First-principles data

Formula, Symmetry, Case, Method, Remark, Formation energy [eV]
MoWNb2Se8, P1, "neutral Se monovacancy (site 5 of 8), 24-atom host supercell, chemical potentials taken from the elemental phases", r2SCAN-L, doubtful: it includes the strain energy of another functional's geometry, 2.47
FeV3Hf2, R-3m, "neutral Hf monovacancy, 24-atom host supercell, chemical potentials taken from the elemental phases", PBEsol, -, 5.04
Ni2Pt3Co, C2/m, "neutral Ni monovacancy (site 3 of 3), 36-atom host supercell, chemical potentials taken from the elemental phases", r2SCAN, -, 1.05
MoWZr2C4, P2/m, "neutral Zr-on-W antisite, 32-atom host supercell, chemical potentials taken from the elemental phases", r2SCAN+D3(BJ), -, -1.77